Si-terminated CoSi2(111)/Ti(0001) coincidence interface containing interstitial N, one impurity atom per 0.86 nm², near-coincidence match of 7:12 surface cells, in-plane rotation 10.9°, misfit accommodated by straining the titanium -2.2% and -2.2% by r2SCAN (remark: not checked against measurements; an idealized interface, with no sites tried inside the Ti; the partner has distorted; the fracture surfaces are metastable; the host has moments that may be an artifact; the interface was relaxed in a higher electronic state; the conductor would break within itself first) -> free-surface segregation energy from an interstitial site in bulk CoSi2 (negative if bound) (solute on the Ti fracture surface) -5.34 eV